DFT results

Formula	Space group	Theory	Result
CoGe	C2/m, No. 12	r2SCAN meta-GGA	mean net atomic charge of Co from Bader analysis -0.12 e; mean net atomic charge of Ge from Bader analysis 0.12 e
YPtIn6	P4/mmm	r2SCAN meta-GGA	mean net atomic charge of Y from Bader analysis 1.59 e; mean net atomic charge of Pt from Bader analysis -1.30 e; mean net atomic charge of In from Bader analysis -0.05 e
Cd3SnBr8	R-3m	r²SCAN+rVV10	mean net atomic charge of Cd from Bader analysis 1.08 e; mean net atomic charge of Sn from Bader analysis 1.18 e; mean net atomic charge of Br from Bader analysis -0.55 e
Rh<sub>4</sub>Hf<sub>3</sub>Y	R-3m, No. 166	r2SCAN meta-GGA	mean net atomic charge of Y from Bader analysis 1.67 e; mean net atomic charge of Hf from Bader analysis 1.60 e; mean net atomic charge of Rh from Bader analysis -1.61 e